Computed values

When AgInAt4 (I-4, #82) (+1.6% (001) biaxial strain, out-of-plane dimension fixed) is calculated with HSE06 hybrid DFT, the calculated band gap is 2.23 eV.